DFT results

* 4H-silicon carbide, vanadium dopant on a silicon site paired with a phosphorus dopant on a silicon site, 4H polytype, charge +1, spin 1/2, on the quasi-cubic site of Si and the quasi-cubic site of Si, about C1 symmetry, nucleus: V with 4 C at 1.95 to 2.00 Å, part of the defect and with the most spin: PBEsol on HSE06 geometries (remark: transition-metal guests' couplings missed their lab check; the orbital term is left out, and may be large) A_iso(⁵¹V) -57.1 MHz, b(⁵¹V) (A∥ = a + 2b) -72.4 MHz